Computed values

monoclinic NaNb8C6As4 (space group P2/m, No. 10) by r²SCAN → net magnetic moment μ 0.00 Bohr magnetons per atom
orthorhombic Mg2Nb5Ir5Zn3Sb2 (space group Imm2, No. 44) by r²SCAN → net magnetic moment μ 0.00 Bohr magnetons per atom
LaMgNTe (space group P4/nmm) by r2SCAN+rVV10 → net magnetic moment μ 0.00 Bohr magnetons per atom
half-Heusler HfCoSb by r²SCAN → net magnetic moment μ 0.00 Bohr magnetons per atom
rhombohedral RaCd30S31 (space group R-3, No. 148) by PBEsol → net magnetic moment μ 0.00 Bohr magnetons per atom
orthorhombic NaIn2SbN4 (space group Pmn2_1, No. 31) by r2SCAN+rVV10 → net magnetic moment μ 0.00 Bohr magnetons per atom
Na3Ge3TaSi2O14 (space group P1) by r²SCAN → net magnetic moment μ 0.00 Bohr magnetons per atom
Ba4SiTeSe (space group I212121) by r2SCAN+rVV10 → net magnetic moment μ 0.00 Bohr magnetons per atom
monoclinic Pt2AsTe3 (space group C2/m, No. 12) by r²SCAN → net magnetic moment μ 0.00 Bohr magnetons per atom
Be4PoTe3 (space group Pmn21) by r2SCAN+rVV10 → net magnetic moment μ 0.00 Bohr magnetons per atom
rhombohedral LaLuSi2Se6 (space group R3, No. 146) by r²SCAN → net magnetic moment μ 0.00 Bohr magnetons per atom
rhombohedral Mg2Sn7Te10 (space group R-3m, No. 166) by r²SCAN (remark: the magnetic order is undecided) → net magnetic moment μ 0.01 Bohr magnetons per atom
ScPtAl (space group Pnma) by HSEsol → net magnetic moment μ 0.00 Bohr magnetons per atom
Mg10Cu9Si2 (space group Fmm2) by r²SCAN → net magnetic moment μ 0.00 Bohr magnetons per atom
orthorhombic TaMo2Ga2B4 (space group Immm, No. 71) by r²SCAN → net magnetic moment μ 0.00 Bohr magnetons per atom
trigonal CsTh2AsP2 (space group P-3m1, No. 164) by r2SCAN+rVV10 → net magnetic moment μ 0.00 Bohr magnetons per atom
cubic Sc2PtIn (space group Fm-3m, No. 225) by r²SCAN → net magnetic moment μ 0.00 Bohr magnetons per atom
orthorhombic LiNiN (space group Pmc2_1, No. 26) by r²SCAN → net magnetic moment μ 0.00 Bohr magnetons per atom
BaThSb2 (space group R-3m) by r2SCAN+rVV10 → net magnetic moment μ 0.00 Bohr magnetons per atom
orthorhombic Ti13B12 (space group Cmmm, No. 65) by r²SCAN → net magnetic moment μ 0.00 Bohr magnetons per atom
rhombohedral RbHfReN4 (space group R-3m, No. 166) by r2SCAN+rVV10 → net magnetic moment μ 0.00 Bohr magnetons per atom
tetragonal Ti2Ir2SnTe (space group I-42d, No. 122) by r²SCAN → net magnetic moment μ 0.00 Bohr magnetons per atom
monoclinic MoO3 (space group Cc, No. 9) by r²SCAN → net magnetic moment μ 0.00 Bohr magnetons per atom
BaCaH4 (space group P-1) by r²SCAN → net magnetic moment μ 0.00 Bohr magnetons per atom
monoclinic Ti7Rh10Ga3 (space group Cm, No. 8) by r²SCAN → net magnetic moment μ 0.00 Bohr magnetons per atom
tetragonal Hf16Ag8SiTe7 (space group P4mm, No. 99) by r²SCAN → net magnetic moment μ 0.00 Bohr magnetons per atom
Al4CO4 (space group P21) by r2SCANh → net magnetic moment μ 0.00 Bohr magnetons per atom
monoclinic ScAs5O14 (space group P2_1, No. 4) by r²SCAN → net magnetic moment μ 0.00 Bohr magnetons per atom
monoclinic BaTi15C12O6 (space group C2/m, No. 12) by r²SCAN → net magnetic moment μ 0.00 Bohr magnetons per atom
trigonal Sr3SnSe2S2 (space group P3_1, No. 144) by r2SCAN+rVV10 → net magnetic moment μ 0.00 Bohr magnetons per atom
monoclinic NaSbSe2 (space group P2_1/c, No. 14) by r2SCAN+rVV10 → net magnetic moment μ 0.00 Bohr magnetons per atom
cubic TeO3 (space group Fd-3m, No. 227) by HSE06 → net magnetic moment μ 0.00 Bohr magnetons per atom